DFT results

r2SCAN predicts that tetragonal Lu5IrIn4 (P4/mmm, tetragonal) (on the lattice of Sc5IrIn4) has a DOS within ~0.2 eV of EF of 0.645 states/eV per atom. SevenNet-0 (machine-learned potential) gives tetragonal CoAl8 (I4/mmm, tetragonal) an atomic volume of 15 Å3/atom. PBEsol predicts that monoclinic ordered Ga2.5Al0.5NAs2 (Cm, monoclinic) (-3% uniaxial strain along [001]) (remark: doubtful: the average over energy may be far from the value at the Fermi level itself, and can even change the other way) has a DOS within ~0.4 eV of EF of 0.047 states/eV per atom. HSE06 gives rocksalt ScBi (Fm-3m, cubic) a DOS within ~0.4 eV of EF of 0.133 states/eV per atom.